Within r²SCAN, TiIrMgAl in No. 216 is found to have a lowest zone-center optical phonon frequency (negative if imaginary) of 173.9 cm^-1, a directionally averaged lattice thermal conductivity κL at room temperature of 10.66 W/m-K and a lattice thermal conductivity (κxx + κyy + κzz)/3 at room temperature with one isotope per element of 10.82 W/m-K.
NaLiTe in No. 129 was studied in r²SCAN, where its E_form equals -1.19 eV per atom.
LaFeNiSi2 in I-4m2 was studied in MACE-MPA-0 (machine-learned potential), where its average volume per atom equals 16.3 Å³ per atom.
InGaPAs in No. 156 (biaxially strained by -0.8% in the (10-10) plane) was studied in GGA-PBEsol, where its lowest zone-center optical phonon frequency (negative if imaginary) equals 32.60 cm^-1.
Within LDA, wurtzite-derived Mg2PN3 (biaxially strained by +1% in the (100) plane) is found to have a computed smallest direct gap of 4.456 eV.
rhombohedral LaAlO3 in R-3c (-1.5% biaxial strain in the (0001) plane) was studied in SG4, where its static k value equals 26.3. Measurements on unstrained LaAlO3 (rhombohedral perovskite, R-3c) find a static permittivity of 24 (approximate value).
CoGe in Pnma (-2% biaxial strain in the (010) plane) was studied in r²SCAN, where its length of lattice vector a equals 5.247 angstrom, its unit cell dimension b equals 3.267 angstrom, its unit cell dimension c equals 5.972 angstrom, its density ρ equals 8.536 g cm⁻³, its ⟨dNN⟩ equals 2.317 angstrom and its shortest Co–neighbor distance in the first coordination shell equals 2.317 angstrom. Experiment gives unstrained CoGe (Ni3Sn4 type, C2/m) a density of 8.24 g/cm³ (pycnometric).
Within TASK, LiTl2GaF6 in No. 164 is found to have an electron band mass of 0.64 m0.